- Ga2Al4O8(O2) (Pnnm): hybrid DFT (HSE06) calculated least direct gap 5.70 eV
- CaIn (110) surface (Pm-3m): r²SCAN+rVV10 surface energy 0.81 J/m2
- Au$_{2}$F$_{8}$Zn (001) surface (P2$_{1}$/c): r²SCAN+rVV10 surface energy 0.58 J/m2
- SbO2(CH4N2)(CH5PO3N2)3(OH) (P1): HSE06+D3 calculated band gap 5.84 eV
- Fe$_{5}$Ni$_{2}$ (107) surface (I4/mmm): DFT (r2SCAN) work function 4.85 eV
- Ca3Pt2Al3 (Cmcm): DFT (r2SCAN) magnetic moment 0.00 μB/atom
- Mg2OSe (I-42d): hybrid DFT (HSE06) calculated least direct gap 3.09 eV, calculated band gap with spin-orbit coupling 2.70 eV
- BaCd$_{2}$Cl$_{6}$ (P-31m): r²SCAN+rVV10 shear modulus 9 GPa, Young's modulus 26 GPa
- AlTaO4 (Pbcn): DFT (r2SCAN) electronic permittivity by r2SCAN 4.49
- Ag$_{3}$Pd (213) surface (I4/mmm): DFT (r2SCAN) work function 4.38 eV
- silver thiophosphate (Ag$_{3}$PS$_{4}$) (Pmn2$_{1}$): DFT (r2SCAN) binding energy of a hydrogen-like acceptor 188.2 meV, orbital radius of a hydrogen-like acceptor 4.2 Å, binding energy of a hydrogen-like donor 42.1 meV, orbital radius of a hydrogen-like donor 18.6 Å, static permittivity that screens a point charge 9.2
- Al$_{8}$AsCd$_{8}$Sb$_{7}$Te$_{8}$ (321) surface (P1): DFT (r2SCAN) surface energy 0.42 J/m2
- RuTi$_{3}$ (011) surface (Immm): DFT-LDA surface energy 2.46 J/m2
- MnCo2Al4 (I4/mmm): DFT (r2SCAN) magnetic moment 0.19 μB/atom
- vanadium ditelluride (VTe$_{2}$) (C2/m): r²SCAN+rVV10 exfoliation energy 22.1 meV/Å², exfoliation energy without the dispersion term 4.7 meV/Å²
- cuprite (cuprous oxide): r²SCAN+U shear modulus 5 GPa, Young's modulus 15 GPa [experiment: shear modulus 10.35 GPa (Cu2O type, Hill average from single-crystal elastic constants, ultrasonic pulse), Young's modulus 30.12 GPa (cuprite, 293 K)]